Simulation summary

monoclinic MnSb2S4 in C2/m
functional: r2SCAN+rVV10
bulk modulus K: 30 GPa

GeV2O6 in P-1
functional: r2SCAN+U
average volume per atom: 10.3 Å3/atom

Mg3CdSb4 in P21, temperature: 300, bands: hse06, carriers: electrons, doping: 19
functional: strained cells' levels (r2SCAN, without spin-orbit coupling)
electron deformation potential: 0.6 eV

TiNb4MoGa2 in P-4m2
functional: r2SCAN meta-GGA
shear modulus μ: 52 GPa
modulus of elasticity: 142 GPa

cobaltite (cobalt arsenide sulfide)
functional: HSE06 hybrid DFT
calculated energy gap: 1.77 eV
experiment: band gap 0.75 eV (cobaltite, 298 K)

VMo3N4 in P63mc
functional: r2SCAN meta-GGA
crystallographic density Dx: 8.36 g/cm^3
energy relative to the most stable decomposition products: 69 meV/atom
cohesive energy of the solid: 5.77 eV atom⁻¹
DOS at the Fermi level: 0.43 per eV per atom

TiNbC2 in R-3m
functional: linear response in r2SCAN
electron-phonon mass enhancement parameter λ: 0.57

ScNb3O6 in P6322
functional: r2SCAN meta-GGA
ΔHf: -2.95 eV atom⁻¹